| Compound | Space group | Case | measured | Method | Remark | Result |
|---|---|---|---|---|---|---|
| Ga<sub>3</sub>BN<sub>3</sub>P | No. 156 | point defect B<sub>P</sub><sup>0</sup>, 32-site supercell | - | r²SCAN | - | mean radial displacement of the defect's first coordination shell (positive outward) -0.054 angstrom; largest displacement of a host atom 0.201 angstrom |
| orthorhombic manganese germanium nitride | - | point defect Sb<sub>Ge</sub>, 1 in every 8 substituted | - | PBEsol+DMFT | - | largest lasting magnetic moment of any d shell in the paramagnetic regime 4.745 Bohr magnetons; largest equal-time local magnetic moment of any d shell 4.772 Bohr magnetons |
| Ru<sub>2</sub>Rh<sub>3</sub>Pt<sub>2</sub> | No. 12 | - | - | HSE | - | mean density of states in a window of roughly ±0.4 eV centred on E<sub>F</sub> 0.871 states/eV per atom |
| Ni<sub>7</sub>Zn | No. 225 | point defect Co<sub>Ni</sub> (next to 12 Ni), 1 in every 28 substituted | - | BEEF-vdW | - | mean density of states in a window of roughly ±0.4 eV centred on E<sub>F</sub> 1.282 states/eV per atom; spin polarization P close to the Fermi level -53.14 %; net μ<sub>spin</sub> per cell 14.55 Bohr magnetons; maximum site-projected spin moment 1.770 Bohr magnetons |
| ZrPdSi | No. 62 | point defect Sc<sub>Zr</sub>, 1 in every 8 substituted | - | GGA-PBEsol | - | substitution energy 0.16 eV |
| V<sub>4</sub>Cr<sub>3</sub> | No. 8 | - | - | MS-PBEl | - | mean density of states in a window of roughly ±0.2 eV centred on E<sub>F</sub> 1.000 states/eV per atom |
| SrTeF6 | C2/m | (100) surface, 8.9 Å film | - | HISS+SOC | - | electron affinity 1.93 eV |
| Hf<sub>2</sub>NbC<sub>3</sub> | No. 139 | - | - | mBEEF | - | mean density of states in a window of roughly ±0.4 eV centred on E<sub>F</sub> 0.225 states/eV per atom |
| NaTlO<sub>2</sub>(001) slab | No. 141 | 9.4 Å thick film | - | GAM | doubtful: it includes the strain energy of another functional's geometry | surface energy σ 0.65 J/m^2 |
| BaPd<sub>4</sub>B | No. 62 | point defect Vac<sub>Ba</sub><sup>0</sup>, 24-site supercell | - | r²SCAN | - | mean density of states in a window of roughly ±0.4 eV centred on E<sub>F</sub> 0.288 states/eV per atom |
| CoTeS | P3m1 | - | - | r2SCAN+rVV10 | - | mean density of states in a window of roughly ±0.2 eV centred on E<sub>F</sub> 0.465 states/eV per atom; average Fermi velocity 5.251 10⁵ m/s |
| Y<sub>4</sub>RuCu<sub>2</sub>Zn(11-20) slab | No. 166 | 12.2 Å thick film | - | MACE-MPA-0 (machine-learned potential) | - | surface energy σ 0.99 J/m^2 |
| ScMnS<sub>2</sub> | No. 123 | - | - | MS-PBEl | - | cell volume per atom 17.7 Å³ per atom |
| BaIr | No. 62 | - | - | GGA-PBEsol | - | enthalpy of formation -0.15 eV per atom |
| Ti<sub>2</sub>CuNiAl<sub>10</sub> | No. 6 | - | - | EAM (force field) | - | compression modulus 76 GPa |
| UB<sub>2</sub>C | No. 51 | point defect C<sub>B</sub><sup>0</sup>, 32-site supercell | - | GGA-PBEsol | - | mean radial displacement of the defect's first coordination shell (positive outward) -0.060 angstrom; largest displacement of a host atom 0.060 angstrom |
| silver antimony ditelluride(010) slab | No. 12 | 6.5 Å thick film | bulk AgSbTe2 (Fm-3m): band gap 0.01 eV (very narrow gap, indirect) | HSE | - | computed band gap 0.00 eV |
| OsRuP<sub>4</sub> | No. 10 | point defect Co<sub>Ru</sub>, 1 in every 8 substituted | - | rMS-RPBEl | - | computed width of the largest electronic gap close to E<sub>F</sub> 0.298 eV; computed HOMO-LUMO gap 0.298 eV |
| Sr<sub>3</sub>CaAl<sub>8</sub> | No. 156 | point defect Vac<sub>Sr</sub><sup>0</sup> (next to 12 Al and 4 Sr), 36-site supercell | - | HSE | - | mean density of states in a window of roughly ±0.4 eV centred on E<sub>F</sub> 0.417 states/eV per atom |
| MgCu<sub>6</sub>O<sub>8</sub> | No. 225 | point defect O<sub>i</sub><sup>0</sup>, 30-site supercell | - | r²SCAN | - | mean density of states in a window of roughly ±0.4 eV centred on E<sub>F</sub> 0.484 states/eV per atom |
| Co<sub>4</sub>Pt<sub>3</sub>Pd<sub>2</sub>Ni(110) slab | No. 123 | 5.6 Å thick film | - | GGA-PBEsol | - | magnetization M 1.08 μB/atom |
| YCo<sub>2</sub>Ge<sub>2</sub> | No. 139 | - | - | GGA-PBEsol | - | enthalpy of formation -0.68 eV per atom |
| Hg<sub>2</sub>Zn<sub>3</sub>Se<sub>3</sub>Te<sub>2</sub>(010) slab | No. 8 | 6.3 Å thick film | - | r2SCAN+D3(BJ)-ATM | - | electron affinity 3.96 eV |
| GeBi<sub>2</sub>Te<sub>4</sub> | No. 166 | point defect Rh<sub>Ge</sub>, 1 in every 4 substituted | - | HSE | doubtful: it includes the strain energy of another functional's geometry | substitution energy 0.01 eV |